Calculated properties

We ran r²SCAN on C on O's site next to S on O's site in monoclinic HfO2 (P21/c) (charge 0, on the O site with 3 Hf at 2.04 to 2.14 Å and the O site with 4 Hf at 2.14 to 2.25 Å, atom: C with 1 S at 1.82 Å and 4 Hf at 2.18 to 2.62 Å, part of the defect) and found that its Bader charge of C (ground state) is -1.39 e.